DFT results

Compound; Symmetry; System; Theory; Remark; Result
triclinic AuBiW2O8; No. 2; -; HSE; -; "polycrystalline shear wave velocity 2.201 km/s; Debye characteristic temperature from elastic data 303.8 K"
monoclinic SrZrP2O8; No. 12; -; TM; -; formation enthalpy -2.9 eV per atom
trigonal Nb4Ta3Mo2; No. 164; -; HSE; without LO-TO splitting; highest Γ-point phonon frequency 218 cm-1
trigonal AlB3P2As2; No. 156; +2% biaxial strain in the (0001) plane, other dimensions held; HSEsol; doubtful; calculated direct gap Eg,dir 0.776 eV
rhombohedral Ga3AlBN5; No. 160; -; rev-vdW-DF2; doubtful: it includes the strain energy of another functional's geometry; formation enthalpy -0.7 eV per atom
monoclinic Zr2TaNbO8F2; No. 3; -; r²SCAN; doubtful; hole eff. mass (directional harmonic avg.) 2.107 mₑ
orthorhombic SrO4Br2; No. 68; -; HSE06+D3; -; frequency of the lowest Γ-point optical mode (negative values denote imaginary frequencies) 73.97 cm-1
orthorhombic ZrV2O; No. 65; -; r²SCAN; -; total magnetic moment per atom 0.3 μ_B/atom
In4P2AsSb; P3m1; -; GGA-PBEsol; -; bulk modulus B 56 GPa
α-elemental bismuth; -; +1.5% uniaxial strain along [1-100]; BEEF-vdW; -; "average DOS within approximately ±0.2 eV of the Fermi level 0.111 states/eV per atom; strain energy per atom 0.999 meV per atom; uniaxial tensile stress (negative in compression) 0.577 GPa"
trigonal CsZnInCl6; No. 149; -; GGA-PBEsol; -; "elastic stiffness c44 6.47 GPa; Poisson's ratio from the Hill-averaged bulk and shear moduli 0.325; aggregate compressional wave velocity VP 3.014 km/s; polycrystalline shear wave velocity 1.534 km/s; Debye characteristic temperature from elastic data 162.8 K"
Ba4SiGeO8; Pmn21; -; LDA; doubtful: it includes the strain energy of another functional's geometry; energy of mixing ΔE_mix (reference states: Ba2SiO4 and Ba2GeO4, both in space group Pnma) 4.206 meV per atom
orthorhombic LaYCu2; No. 38; -; SevenNet-0 (machine-learned potential); -; volume 23 Å³/atom
MgZrCuAg; F-43m; -; LDA; -; formation enthalpy -0.2 eV per atom
cubic NiAlP; No. 216; -; LDA; -; volume 13 Å³/atom
hexagonal ZrTa2GaC2; No. 186; -; GGA-PBEsol; -; intrinsic resistivity at 300 K 29 μΩ·cm